DFT (r2SCAN) predicts that an O atom (bonded to 2 In and 1 Ga; 2.96 Å from the defect) at an O vacancy with one H 2.6 Å away (charge -1; as H on metal; the missing O was bonded to 2 In and 2 Zn; the metals nearest to the vacant site are In at 1.6 Å, In at 2.0 Å, Zn at 2.2 Å, Zn at 2.3 Å and Ga at 3.4 Å) in low-density amorphous InGaZnO4 (5.24 g/cm³) (remark: not checked against measurements; a learned potential made the glass; metals trap two of the electrons, and in HSE06 such forms are almost never as stable as charge +1; without the cell's charged background, about 0.2 eV higher per unit of positive charge; with the core hole its sign may differ) has an O 1s binding energy shift in the initial-state approximation, relative to the O mean in the pristine film of -0.07 eV and an initial-state oxygen 1s core-electron binding energy minus that of the same atom without the defect of -0.07 eV.